Computed values

Compound, Case, Method, Remark, Result
product adduct in the gas-phase ligand-exchange reaction of NbF₅ with Al(CH₃)₂Cl to give NbClF₄ and Al(CH₃)₂F, singlet state, ωB97X-D3(BJ), -, niobium–fluorine distance for the bond that the reaction cleaves 2.09 angstrom; Mayer bond index of the Nb-F bond that the reaction cleaves 0.39; aluminum–chlorine distance for the bond that the reaction cleaves 4.86 angstrom; Mayer bond index of the Al-Cl bond that the reaction cleaves 0.00; niobium–chlorine distance for the bond that the reaction forms 2.25 angstrom; niobium-chlorine bond order from Mayer analysis for the bond that the reaction forms 1.16
gaseous NbF4(NHMe)⁺, "doublet, cation of: tetrafluoro(methylamido)niobium", ωB97X-D3(BJ), the ion is at best metastable, niobium–fluorine distance (centre to ligand) 1.812 angstrom; niobium–nitrogen distance 2.266 angstrom; smallest F–Nb–F bond angle 97 °; largest F–Nb–F bond angle 120 °; smallest angle subtended at niobium by its fluorine and nitrogen neighbours 81 °; largest F–Nb–N bond angle 178 °
the reactant complex of the gas-phase ligand exchange NbF5 + Al(CH3)2Cl → NbClF4 + Al(CH3)2F, singlet, ωB97X-D3(BJ), -, niobium–fluorine distance for the bond that the reaction cleaves 2.10 angstrom; Mayer bond index of the Nb-F bond that the reaction cleaves 0.36; aluminum–chlorine distance for the bond that the reaction cleaves 2.10 angstrom; Mayer bond index of the Al-Cl bond that the reaction cleaves 1.18; niobium–chlorine distance for the bond that the reaction forms 4.32 angstrom; niobium-chlorine bond order from Mayer analysis for the bond that the reaction forms 0.00
TS for the homogeneous vapor-phase exchange of ligands that converts NbF₅ and SiH₂Cl₂ into NbHF₄ and SiHCl₂F, singlet PES, ωB97X-D3(BJ), -, breaking niobium–fluorine bond distance 2.11 angstrom; order of the breaking niobium-fluorine bond from Mayer analysis 0.35; breaking silicon–hydrogen bond distance 1.65 angstrom; order of the breaking silicon-hydrogen bond from Mayer analysis 0.47; distance between the Nb and H atoms of the bond being made 1.88 angstrom; Mayer bond index for the forming Nb-H bond 0.49